According to r²SCAN+rVV10, a Cl atom (bonded to Si, and to Ru of the surface; one of 2 alike) of intact adsorbed SiH2Cl2 on RuAl(110) (clean surface) (coverage 1.00 per nm²) (remark: at best metastable, as a reacted form is lower) has a bonded Cl–Si distance of 2.06 Å, an adsorbate–surface Cl–Ru bond length of 2.61 Å and a z coordinate relative to the highest non-hydrogen atom of the slab without adsorbate of 2.7 Å.

According to r²SCAN+rVV10, a Cl atom (bonded to Si) of intact adsorbed SiCl4 on bare Ir(111) surface (coverage 0.98 per nm²) (remark: at best metastable, as a reacted form is lower) has a bonded Cl–Si distance of 2.08 Å and a z coordinate relative to the highest non-hydrogen atom of the slab without adsorbate of 4.5 Å.

According to r²SCAN+rVV10, a Cl atom (in ClHSi; bonded to Si, and to Ru of the surface) of reacted SiH2Cl2 (split into ClHSi (on O and Ru), H (on Ru) and Cl (on Ru)) on (0001) face of ruthenium with 25% of its hcp hollows filled by oxygen in a 2×2 superstructure (coverage 0.99 per nm²) (remark: other products may be lower) has a bonded Cl–Si distance of 2.22 Å, an adsorbate–surface Cl–Ru bond length of 2.57 Å and a z coordinate relative to the highest non-hydrogen atom of the slab without adsorbate of 1.4 Å.

According to r²SCAN+rVV10, a Cl atom (bonded to Si, and to Mo of the surface; one of 3 alike) of intact adsorbed SiHCl3 on bare Mo(110) (coverage 0.89 per nm²) (remark: at best metastable, as a reacted form is lower) has a bonded Cl–Si distance of 2.05 Å, an adsorbate–surface Cl–Mo bond length of 2.77 Å and a z coordinate relative to the highest non-hydrogen atom of the slab without adsorbate of 2.8 Å.

At the r²SCAN+rVV10 level, a surface Cl atom (bonded to Si; level with the surface's top heavy atom; one of 9 alike) of chlorine-passivated Si(111) surface with one Cl per outermost Si atom shows a bonded Cl–Si distance of 2.06 Å.

According to r²SCAN+rVV10, a Cl atom (in ClSi; bonded to Si) of the adsorbed product of the step O-H* + (O)2SiCl2* → (O)3SiCl* + HCl (earlier: SiCl4 binds at O-H and loses Cl as HCl, then the grafted group loses Cl as HCl to another O-H) on a-SiO<sub>2</sub> (4.1 OH/nm²) (coverage 0.69 per nm²) (remark: one small patch, and a learned potential made the glass; the surface is metastable, as it has a lower form; the product may have lower forms) has a bonded Cl–Si distance of 2.03 Å and a z coordinate relative to the highest non-hydrogen atom of the slab without adsorbate of 1.6 Å.

According to r²SCAN+rVV10, a Cl atom (in Cl3Si; bonded to Si; one of 2 alike) of reacted SiCl4 (split into Cl3Si (on Al and Ni) and Cl (on Al and Ni)) on NiAl(110) (clean surface) (coverage 1.08 per nm²) (remark: other products may be lower) has a bonded Cl–Si distance of 2.07 Å and a z coordinate relative to the highest non-hydrogen atom of the slab without adsorbate of 3.3 Å.

At the r²SCAN+rVV10 level, a Cl atom (in Cl2Si; bonded to Si, and to Co of the surface) of reacted Si2Cl6 (split into Cl3Si2 (on Co) and 3 × Cl (on Co)) on bare Co(0001) surface (coverage 1.19 per nm²) (remark: other products may be lower) shows a bonded Cl–Si distance of 2.14 Å, an adsorbate–surface Cl–Co bond length of 2.58 Å and a z coordinate relative to the highest non-hydrogen atom of the slab without adsorbate of 2.6 Å.

According to r²SCAN+rVV10, a Cl atom (bonded to Si of the surface; one of 2 alike) of reacted WCl5 (split into Cl2W (on Co and Si), 2 × Cl (on Si) and Cl (on Co and Si)) on bare CoSi2(111), ending in a Si-Co-Si trilayer (coverage 0.91 per nm²) (remark: other products may be lower) has an adsorbate–surface Cl–Si bond length of 2.08 Å and a z coordinate relative to the highest non-hydrogen atom of the slab without adsorbate of 2.0 Å.

At the r²SCAN+rVV10 level, a Cl atom (bonded to Si; one of 3 alike) of intact adsorbed SiCl4 on bare α-Al<sub>2</sub>O<sub>3</sub> (0001) substrate (coverage 0.73 per nm²) (remark: at best metastable, as a reacted form is lower) shows a bonded Cl–Si distance of 2.00 Å and a z coordinate relative to the highest non-hydrogen atom of the slab without adsorbate of 2.9 Å.

According to r²SCAN+rVV10, a Cl atom (bonded to Si of the surface; one of 3 alike) of reacted InCl3 (split into In (on Ni) and 3 × Cl (on Si)) on bare, unpassivated NiSi(010) (space group No. 62, Pnma setting, b shortest) (coverage 0.89 per nm²) (remark: the thin slab distorts; the surface is metastable, as it has a lower form; other products may be lower) has an adsorbate–surface Cl–Si bond length of 2.13 Å and a z coordinate relative to the highest non-hydrogen atom of the slab without adsorbate of 2.1 Å.

At the r²SCAN+rVV10 level, a Cl atom (in Cl3Si; bonded to Si; one of 3 alike) of reacted SiCl4 (split into Cl3Si (on O) and Cl (with no bond to the surface)) on AlN(10-10) fully covered with Al-OH and N-H groups (one OH per top Al, one H per top N) (coverage 1.08 per nm²) (remark: the surface is metastable, as it has a lower form; other products may be lower) shows a bonded Cl–Si distance of 2.02 Å and a z coordinate relative to the highest non-hydrogen atom of the slab without adsorbate of 2.5 Å.